{"formula": "orthorhombic zirconium fluoride (ZrF4)", "sg": "Cmme", "xc": "hybrid DFT (HSE06)", "computed E_gap [eV]": 6.51}
{"formula": "monoclinic Cu3Te2", "sg": "P21/m", "case": "no spin", "xc": "r²SCAN+rVV10", "volume [Å³/atom]": 20.6}
{"formula": "rhombohedral TiTa3N6", "sg": "R3", "xc": "DFT (r2SCAN)", "net magnetization [Bohr magnetons per atom]": 0.00}
{"formula": "rhombohedral ordered InAs0.8P0.2", "sg": "R3m", "xc": "r²SCAN+rVV10", "volume [Å³/atom]": 27.6}